formula, symmetry, case, functional, remark, formation energy [eV per atom], experimental value
monoclinic Sn2GeSe6, #12, "sheet, 1L nanosheet", vdW-DF-cx, doubtful: it includes the strain energy of another functional's geometry, -0.2, -
monoclinic TiZr2Si3O12, #3, -, LDA, -, -3.2, -
tetragonal LiGe, #141, -, PBE, doubtful: it includes the strain energy of another functional's geometry, -0.3, -
cubic LaB6 (lanthanum hexaboride), #221, -, r2SCAN+rVV10, doubtful: it includes the strain energy of another functional's geometry, -0.6, formation enthalpy -400 kJ/mol (cubic hexaboride)
trigonal Hf2Se3Te, #164, -, r2SCAN+rVV10, doubtful: it includes the strain energy of another functional's geometry, -1.4, -
orthorhombic Ni3Ru, #59, -, PBE, doubtful: it includes the strain energy of another functional's geometry, 0.1, -
CoCu, C2/m, -, PBEsol, -, 0.2, -
monoclinic SnSi3Ge4, #8, -, LDA, doubtful: it includes the strain energy of another functional's geometry, 0.1, -
tetragonal AuPt, #123, -, PET-OMAD-S (machine-learned potential), -, 0.1, -
GeSiN2O, Cm, -, LDA, -, -1.4, -
trigonal TiZr2Pb3O9, #156, -, LDA, doubtful: it includes the strain energy of another functional's geometry, -2.7, -
rhombohedral Cd5SeTe4, #160, -, LDA, doubtful: it includes the strain energy of another functional's geometry, -0.4, -
rhombohedral Zn2AsBr, #160, -, r2SCAN+rVV10, -, -0.5, -
tetragonal CdZn2Sb2P4, #111, -, RPBE, -, 0.2, -
Th2S3-type dititanium trioxide, -, -, PBE, doubtful: it includes the strain energy of another functional's geometry, -2.8, "Ti2O3 (β, R-3c): formation enthalpy -1520.9 kJ/mol, or -3.1526 eV/atom (298 K)"
trigonal Pb2SiGeSn2, #156, -, PET-OMat-S (machine-learned potential), -, 0.2, -
stishovite (silicon(IV) oxide), #136, -, SevenNet-0 (machine-learned potential), -, -2.6, "formation enthalpy -874.4 kJ/mol (stishovite, 298 K)"
In2Ga3BAl2P8, Pm, -, PBEsol, -, -0.3, -
alpha-germanium(II) selenide, #62, "sheet, 1L nanosheet", PET-MAD-S 1.6 (machine-learned potential), doubtful: it includes the strain energy of another functional's geometry, -0.1, -
SnBiSbTe4, R3m, "sheet, 1 layer", PBE+rVV10L, -, -0.2, -
orthorhombic SnMgGeO5, #38, -, LDA, doubtful: it includes the strain energy of another functional's geometry, -2.3, -
NiPtCo2Al8, P422, -, LDA, doubtful: it includes the strain energy of another functional's geometry, -0.5, -
monoclinic Sn2ZrPb3O9, #8, -, PBE, doubtful: it includes the strain energy of another functional's geometry, -1.7, -
rhombohedral OsIrCu2O6, #148, -, PBE, -, -0.7, -